First-principles data

RPBE on rescaled r²SCAN geometries run on TiSi₂ (Cmcm, no. 63) finished: DOS_bulk(EF) = 0.270 states/(eV atom)
transition-state theory on optB88-vdW//r²SCAN+rVV10 run on clean p(2×2)-reconstructed Ge(100) surface with asymmetric dimers, reaction AsH3 → AsH2* + H*, 1.28 nm² supercell, gas pressure 10 Pa (remark: r2SCAN+rVV10 missed its lab check on sticking probabilities; a lower path may exist) finished: Arrhenius activation energy for reaction from the adsorbed state (250 °C) = 0.38 eV, common logarithm of the forward reaction rate coefficient (per second, from the adsorbed state) at 250 °C = 8.7, log10 of the reverse rate constant in s⁻¹ at 250 °C = 2.7, log10(forward TOF / s⁻¹) at 250 °C, without the back reaction = 3.0
ωB97M-V/SMD//B3LYP-D4 run on aqueous cleavage of the Si-Si bond of SiH-Si at a corner of a ten-atom cage cut from silicon and capped with H, as on a (111) face (a cluster model of silicon) by F⁻, 3 additional explicit water molecules, 1 M etchant, associative mechanism (remark: this method missed its lab check) finished: ΔG of the reactant complex vs. separated reactants (25 °C) = 32.1 kJ mol⁻¹, first transition-state free energy referenced to the reactants at infinite separation (silicon–fluorine bond formation, 25 °C) = 72.0 kJ mol⁻¹, relative free energy ΔG of the adduct IM1 at 25 °C (separated reactants taken as zero) = 54.6 kJ mol⁻¹, second-intermediate free energy referenced to the free reactants (bond broken, entering group bonded to the centre, 25 °C) = 86.5 kJ mol⁻¹, free energy of the third intermediate, with the bond cleaved and a new group attached to the centre, with respect to the isolated reactants at 25 °C = 98.0 kJ mol⁻¹, Gibbs free energy change at 25 °C from the separated reactants to transition state 4 (H-transfer step) = 103.5 kJ mol⁻¹
LAK on r²SCAN geometries run on amorphous In-Ga-Zn oxide (In:Ga:Zn = 2:1:2), In atom (bonded to 6 O; 3.64 Å from the defect) at interstitial H (charge -1; as H on metal; nearest metals In at 1.8 Å, Zn at 1.8 Å, In at 3.0 Å, Zn at 3.1 Å and Zn at 3.2 Å) (remark: such values missed their lab check, which had only other elements; a learned potential made the glass; usually not the lowest form at this charge) finished: ¹¹⁵In C_Q = 184 MHz
LAK on r²SCAN geometries run on amorphous InGaZnO4 (cooled at 3 K/ps), O atom (bonded to 2 Ga and 1 Zn; 3.22 Å from the defect) at interstitial H (charge -1; as a hydroxyl; nearest metals Ga at 2.4 Å, Zn at 2.6 Å, Ga at 2.6 Å, In at 2.7 Å and In at 2.9 Å) (remark: such values missed their lab check; a learned potential made the glass; metals trap two of the electrons, and in HSE06 such forms are almost never as stable as charge +1; includes a lasting rearrangement of the glass) finished: ¹⁷O C_Q = 4.85 MHz
HSE06 on r²SCAN+rVV10 geometries run on wurtzite GaN with Gd on 8.33% of the cation sites, (0001) film at -3% biaxial strain, one quasi-random Ga44Gd4N48 cell, uniform polarization reversal through the layered hexagonal structure (remark: 4f levels left out) finished: calculated band gap (at the transition state) = 2.52 eV
PBEsol ΔSCF on r²SCAN+rVV10 geometries run on clean Si(100)-p(2×2) surface with asymmetric dimers, Al atom (bonded to 3 Cl, and to Si of the surface) of intact adsorbed AlCl3, adsorbate coverage of 0.85 per nm² (remark: its lab check passed, but had no case like this; its calibration, in a metal, may not carry over) finished: Al 2p3/2 core ionization energy (relative to the vacuum level of the surface with no adsorbate, calibrated using one experimental peak) = 79.72 eV
RPBE ΔSCF on r²SCAN+rVV10 geometries run on bare Cu(111), Cl atom (bonded to 3 Cu of the surface; one of 2 alike) of reacted CCl4 (split into CCl2 (on Cu) and 2 × Cl (on Cu)), coverage 1.14 per nm² (remark: its lab check passed, but had no case like this; other products may be lower) finished: Cl 2p3/2 core-level binding energy relative to EF (calibrated against one experimental peak) = 198.37 eV